Within HISS, V_O near the a-Al2O3/bixbyite-In2O3(001) interface (1.1 Å into the amorphous Al2O3 from interface 2, at a site bonded to 3 Al + 1 In, Fermi level at the VBM of bixbyite In2O3, against O2 molecules) (remark: one site in one model; not checked against measurements) is found to have a formation energy of the defect with charge q = 0 of 5.82 eV.